First-principles data

Calculations on Hf$_2$Mn$_3$Ir in R-3m (up-up-down magnetic order) with AM05 yield a DOS near E$_F$ (about ±0.2 eV) of 1.015 states/eV per atom, a spin polarization ratio near the Fermi energy of 2.25 % and a maximum spin magnetic moment on a single atom of 1.435 μ_B.